tetragonal (P42/nmc) Hf0.5Zr0.5O2 with Zn on 6.25% of the cation sites and compensating vacancies on 3.12% of the O sites, stress-free, one quasi-random Hf15Zr15Zn2O62 cell / r²SCAN+rVV10 / mean Bader charge on Zn atoms 1.38 e / mean Bader charge on Hf atoms 2.73 e / mean Bader charge on Zr atoms 2.69 e / mean Bader charge on O atoms -1.36 e
zinc and tungsten co-doped tetragonal-phase ZrO₂ (P42/nmc), at 3.12% and 3.12% of cation sites, respectively, unstressed, disorder represented by a single Zr₃₀ZnWO₆₄ quasirandom cell / r²SCAN+rVV10 / mean Bader charge on Zn atoms 1.39 e / mean Bader charge on Zr atoms 2.69 e / mean Bader charge on W atoms 3.14 e / mean Bader charge on O atoms -1.33 e